According to HSE, Ga on As's site next to Te on As's site in zinc-blende GaAs (F-43m) (charge 0, spin 1/2, about Cs symmetry, nucleus: Ga with 4 Ga at 2.38 to 2.56 Å, part of the defect and with the most spin) has a Voronoi spin population of the atom of 0.247 electrons, a s-projected spin magnetization within the atom's PAW sphere of 0.001 electrons, an atomic p spin population ρ_p (PAW sphere) of 0.201 electrons and an integrated d spin density inside the atomic PAW sphere of 0.012 electrons.
At the r2SCAN+rVV10 level, an Os adatom on Hf(0001) (remark: this method missed its lab check on barriers; the program warned about an electronic state; the slab's magnetism may be an artefact) shows a hopping barrier along the easiest diffusion direction of 0.242 eV.
According to LAK on r2SCAN geometries, ZnO:B (P6₃mc) with [B] = 5.9×10²⁰ cm⁻³ (1.39% of Zn sites) (periodic array of neutral dopants, at the undoped r2SCAN lattice, no spin-orbit coupling) (remark: the same calculation in HSE06 missed its lab check) has an optical effective mass along the c axis (undoped host, rigid bands, same electron concentration) of 0.389 m0 and a free-carrier optical mass for light polarized perpendicular to c (rigid-band host, equal electron concentration) of 0.403 m0.
At the r2SCAN+rVV10 level, a bilayer of GaSe-type Ga2SeTe (Te-Ga-Ga-Se from the bottom) on SnSe2 sliding from AbC AbbA to AbC BccB stacking (sites lettered from the bottom, anions in capitals, strained to a common lattice) (remark: not checked against measurements) shows a lattice parameter a of 3.866 angstrom, a biaxial strain Δa/a_0 of the SnSe2 sheet of 1.31 %, a biaxial strain of the GaSe-type Ga2SeTe (Te-Ga-Ga-Se from the bottom) layer of -1.25 % and a magnitude of the electrostatic potential step across a lone GaSe-type Ga2SeTe layer on this lattice of 0.339 V.
According to LAK on r2SCAN geometries, an O atom (bonded to 1 In and 2 Ga at 1.81 to 2.33 Å) in amorphous In-Ga-Zn oxide (In:Ga:Zn = 2:1:2) (defect-free, quenched sample 5) (remark: such values missed their lab check; a learned potential made the glass) has a ¹⁷O quadrupolar coupling constant C_Q of 4.93 MHz.
At the r²SCAN level, a N_O-Vac_O pair in hafnon (HfSiO4) (charge +2, Cs symmetry, atom: the defect's N, with 1 Si and 2 Hf as neighbours) shows an on-site force constant along the stiffest axis (all other atoms fixed) of 30.0 eV/Å², a middle eigenvalue of the on-site force-constant matrix with all other atoms held fixed of 12.0 eV/Å² and a smallest eigenvalue of the on-site force-constant matrix with all other atoms held fixed of 7.30 eV/Å².
According to r2SCAN+rVV10, the band of the Hf-O stretch of O bonded to three Hf and Mo (mixed with the Mo-O stretch of O bonded to three Hf and Mo; one mode per cell) at the reacting site after the step MoCl5 → MoCl4* + Cl* on bare (-111) surface of monoclinic HfO2 (1.3 nm² cell) (remark: the product may have lower forms; less sure, as it couples to atoms that were held) has a portion of the band attributable to the stated motion of 50 %.
At the r2SCAN + T-matrix and Boltzmann transport level, W on Zn's site in ZnInGaO4 (R3m) (ordered model, charge +4, no free-carrier scattering, 1e20 defects/cm³) (remark: this method missed its lab check on dopants that give free carriers; the defect's scattering is probably a little low; the real, disordered material conducts heat much less well) shows an average phonon-defect scattering rate at 0.5 THz of 0.093 ns⁻¹ and an average phonon-defect scattering rate at 1 THz of 2.0 ns⁻¹.
According to a collision-limit estimate on CCSD(T)//PBE0-D3(BJ), the gas-phase reaction MoCl5(PH3) → MoCl5 + PH3 (remark: not checked against measurements) has a log10 of the upper limit to the high-pressure-limit rate constant (s⁻¹) at 200 °C of 10.5, a log10 of the upper limit to the high-pressure-limit rate constant (s⁻¹) at 300 °C of 11.7 and a log10 of the upper limit to the high-pressure-limit rate constant (s⁻¹) at 400 °C of 12.6.
According to r2SCAN-D4//ωB97X-D3(BJ), the gas-phase dissociation Co(CO)(NO)(NMe3) → Co(NO)(NMe3) + CO (remark: not checked against measurements) has a D_0 of 2.01 eV.
According to rev-vdW-DF2, SiH3 adsorbed on the Rh(211) surface precovered with 3.7 × 10^14 Si atoms/cm² (1.07 nm² cell) (remark: this method missed its lab check on clean surfaces; an adsorbed state may be short-lived) has a ΔE_form (ref. SiH4(g) and H2(g)) of -2.43 eV.
According to ωB97M-V/SMD//B3LYP-D4, the first transition state in the aqueous cleavage of the Si-O bond of Si(OH)3-OC(O)CH3 (a cluster model of deposited SiO2) by HF (3 further explicit waters, etchant at 1 mol/L, associative path; at this point: Si-F forms and 2 H transfers) has a Wiberg bond index of the Si–O bond to the leaving group of 0.56, an IAO-derived charge of the silicon center of 1.92 e, an IAO charge q(O) of the leaving atom of -0.68 e and a WBI of the forming Si–F bond of 0.18.
At the r2SCAN on HSE06 geometries level, Cr on Mg's site in MgO (Fm-3m) (charge 0, spin 2, about D4h symmetry, nucleus: Cr with 6 O at 2.07 to 2.20 Å, part of the defect and with the most spin) (remark: transition-metal guests' couplings missed their lab check; the orbital term is left out, and may be large; in a test radical the isotropic part was over 25% off the all-electron value) shows a Fermi contact hyperfine coupling of ⁵³Cr of 27.7 MHz and an anisotropic hyperfine constant b of ⁵³Cr (A∥ = a + 2b) of 6.94 MHz.
At the HSE06-D3(BJ)//r2SCAN+rVV10 level, the ligand transfer F* + Al(C2H5)3 → C2H5* + AlF(C2H5)2, which hands C2H5 to a top Si atom (originally bonded to 3 O and 1 F) on a-SiO2 with 4.1 F/nm² (1.45 nm² cell) (remark: not checked against measurements; one patch of a glass that a learned potential made; the surface is metastable, as it has a lower form) shows an adsorption energy before reaction (negative if bound) of -0.77 eV, a reaction energy from the separated reactants to the separated products of -0.82 eV, an energy of the adsorbed products relative to the separated reactants, before desorption of -1.20 eV and a desorption energy of the volatile product of 0.38 eV.
At the r2SCAN+rVV10 level, the reaction O-AlEt2* + H2O → O-AlEt(OH)* + C2H6 (co-reactant's ligand exchange; following O-H* + AlEt3 → O-AlEt2* + C2H6; the grafted Al is bonded to two O of the surface) on hydroxylated monoclinic ZrO2(-111), with 4.5 bridging OH per nm² (1.33 nm² cell) (remark: this method missed its lab check on barriers; a higher saddle may lie on the way; a lower path may exist; the barrier may be largely the molecule's release from another site) shows an activation energy from the adsorbed state of 1.64 eV and a transition-state energy relative to the separated reactants of 0.25 eV.
At the RPBE on rescaled r2SCAN geometries level, an excess helium atom in a-Ta4N5 (in one cell, at the most stable site, with nearby atoms N 2.39, N 2.48, N 2.50, N 2.51, N 2.52, Ta 2.57, Ta 2.93, Ta 2.96, Ta 3.08, Ta 3.24 Å away, without zero-point energy) (remark: not checked against measurements; a learned potential made the glass) shows an E_sol at the most favorable site per atom, from gaseous He of 0.78 eV.
According to HSE06 on r2SCAN geometries, an In atom (neighbours O at 2.06, 2.13, 2.13, 2.14 and 2.23 Å; nearest metal In at 3.14 Å; 2.22 Å from the defect) at an O vacancy (charge +2; the missing O was bonded to 2 In and 1 Ga; nearest metals Ga at 2.1 Å, In at 2.2 Å, In at 2.3 Å, In at 3.1 Å and Zn at 3.4 Å) in amorphous mixed oxide of indium, gallium and zinc in the atomic proportions 3:1:1 (remark: such values missed their lab check, which had only other elements; a learned potential made the glass) has a nuclear quadrupole interaction constant C_Q(¹¹⁵In) of 313 MHz and an asymmetry parameter of the nuclear quadrupole interaction of 0.74.
According to LC-ωPBE-D3(BJ)/SMD//B3LYP-D4, Si-H cleavage, SiH2(GeH3)-H cluster for SiGe, OH⁻ with N(CH3)4⁺, aqueous (3 further explicit waters, etchant at 1 mol/L, its parts already together, associative path) (remark: this method missed its lab check) has a Gibbs free energy barrier at 25 °C (largest rise from the reactants or any preceding minimum) of 76.9 kJ mol⁻¹ and a log10 of the reaction rate per bond in 1/s from the Eyring equation at 25 °C with the preassociated etchant complex at 1 M of -0.7.
According to GGA-PBEsol, Zn_4 cluster supported on a MoTe2 monolayer (unreacted with the surface) (remark: the same calculation in r2SCAN+rVV10 missed its lab check) has a total energy difference, heaped or upright configuration minus flat-lying configuration of 0.01 eV.
At the RPBE on r2SCAN geometries level, Au migration by the interstitial mechanism in V2AlC (P63/mmc) (remark: not checked against measurements) shows an E_m in the (001) plane of 0.25 eV, an E_m (3D), upper bound of 7.93 eV and a solution energy at the highest saddle point, relative to bulk Au of 3.14 eV.
At the r2SCAN+rVV10 level, the reaction Be (adatom) + Al (top layer) → Be (top layer) + Al (adatom) (incorporation of an adatom) on adsorbate-free AlAs(110) (1.36 nm² cell) shows a change in the cell's outward dipole (with Be in the top layer, and the Al atom that it displaced as an adatom nearby, from the slab with Be as an adatom) of 0.07 e Å.
At the r2SCAN+rVV10 level, a single Zr adatom on Mg(0001) shows a d(ad–Mg), shortest, most stable site of 2.69 angstrom, an adsorption height at the most stable site, measured from the clean surface's topmost atom of 1.87 angstrom and an adatom spin moment magnitude (Hirshfeld) at the preferred adsorption site of 2.24 μB.
According to r²SCAN, an ordinary bond between two Ge atoms near the GeO2/Ge(001) boundary in model 2 (0.0 Å into the Ge from interface 1, at a site bonded to 3 Ge + 1 O) (remark: one site in one model; shallow levels aren't counted) has a defect charge stable across the Ge bandgap of 0.00 e.
At the binary-encounter-Bethe (BEB) theory on Hartree-Fock orbitals with an ωB97M-V threshold level, gaseous Al(vinyl)3 (name: trivinylaluminium) (remark: not checked against measurements) shows a Maxwellian electron-impact ionization rate coefficient at T_e = 2 eV of 6.5e-16 m³/s, a Maxwellian electron-impact ionization rate coefficient at T_e = 3 eV of 4.8e-15 m³/s and a Maxwellian electron-impact ionization rate coefficient at T_e = 5 eV of 2.9e-14 m³/s.
At the LAK ΔSCF on r2SCAN geometries level, the O atom (of those within 4 Å) whose 1s level changes most at an O vacancy (charge 0) in a-InZnO (In:Zn = 2:1) (remark: not checked against measurements; a learned potential made the glass; some sites may ionize in a larger cell; some sites aren't minima in HSE06; some sites include a lasting rearrangement of the glass) shows an avg. ΔBE(O 1s) (5 sites bonded to 4 In, vs. mean O BE of the defect-free film) of -0.09 eV.
According to RPBE on r2SCAN+rVV10 geometries, a shorted capacitor of polar (Pca21) Hf0.5Zr0.5O2 (001) between Ti-ended TiN(111) electrodes (8 cation planes thick, ordered alloy, rock-salt TiN strained to fit the film, abrupt single-domain model, polarization counted from cubic fluorite, with 1/2 O removed for each outermost cation at its top interface, at the top electrode) (remark: the same calculation in r2SCAN+rVV10 missed its lab check; includes any change in the interface's bonding) has a Φ_n(P away from electrode) − Φ_n(P toward electrode) of 0.61 eV.
According to ωB97M-V/C-PCM//B3LYP-D4, the aqueous cleavage of the Si-O bond of Si(OH)2F-OSi(OH)3 (a cluster model of SiO2) by HF (1 further explicit water, etchant at 1 mol/L, associative path) (remark: this method missed its lab check) has a reactant-complex free energy at 25 °C, referenced to the free reactants of 20.2 kJ mol⁻¹, a free energy of TS1 (Si–F formation with H transfer) relative to the isolated reactants at 25 °C of 54.0 kJ mol⁻¹, a free energy of intermediate 1 (adduct) at 25 °C with respect to the separated reactants of 45.7 kJ mol⁻¹, a Gibbs energy ΔG of the 2nd intermediate (addition complex) relative to the infinitely separated reactants at 25 °C of 20.1 kJ mol⁻¹, a free energy of the third transition state (2 hydrogen transfers) relative to the isolated reactants at 25 °C of 61.1 kJ mol⁻¹ and a Gibbs free energy of the third intermediate (adduct) relative to the separated reactants at 25 °C of 35.3 kJ mol⁻¹.
At the RPBE//rev-vdW-DF2 level, the reaction Zr(MeCp)2* + H* → Zr(MeCp)* + MeCpH* on Al-terminated D023-ZrAl3(110) (MeCpH: 1-methylcyclopentadiene) (remark: the saddle is only one stage's, and another may be higher; DFT didn't follow the whole path; an earlier saddle may be higher) shows an activation barrier from reactants adsorbed at infinite separation of 0.80 eV.
According to a mean-field microkinetic model on rev-vdW-DF2 (worse than guessing on published processes), thermal ALD of CuAl on Al/Cu-terminated η2-CuAl(001) (axes b < c < a) from [CuCl]3, then Al(CH3)3, then H2 (doses: 10 Pa for 2 s then 100 Pa for 10 s then 100 Pa for 10 s, with 5 s purges) (remark: this model missed its lab check; growth may be false or begin too cold, as the functionals may put it too far downhill; growth from the precursor alone may be false; saturation is unsure, as dense layers rebuild the surface; self-limited growth, off the film's composition, with solid C favoured; not yet steady) has a net growth per cycle (GPC) of Al at 200 °C of 0.00 atoms/nm² and a net growth per cycle (GPC) of Cu at 200 °C of 3.4 atoms/nm².
At the HISS level, V_O + N near the interface of a-HfO2 on a-InGaZn4O7 (2.7 Å into the amorphous InGaZn4O7 from interface 1) (remark: one site in one model; one charge is only metastable; the glass itself may hold the carrier; the defect moves or rebonds away from this site; includes a wider rearrangement of the stack; an unsure charge correction; its depth differs with its charge; the same calculation in HSE06 missed its lab check) shows a thermodynamic transition level ε(+3/+2) relative to the valence band maximum of amorphous InGaZn4O7 of 3.52 eV.
According to binary-encounter-Bethe (BEB) theory on G0W0 levels//ωB97X-D3(BJ), gaseous TiCpBr3 (name: tribromo(cyclopentadienyl)titanium) (remark: not checked against measurements) has a Maxwellian electron-impact ionization rate coefficient at T_e = 2 eV of 1e-15 m³/s, a Maxwellian electron-impact ionization rate coefficient at T_e = 3 eV of 7.9e-15 m³/s, a Maxwellian electron-impact ionization rate coefficient at T_e = 5 eV of 4.7e-14 m³/s and a Maxwellian electron-impact ionization rate coefficient at T_e = 10 eV of 2.2e-13 m³/s.
According to r2SCAN+rVV10, a cluster of 6 Pt atoms on a single layer of 1T-PtSe2 (remark: this method missed its lab check; reactions weren't searched for, so a lower one may exist) has an energy of the surface-bond-breaking configuration relative to the lowest-energy intact configuration of -0.98 eV.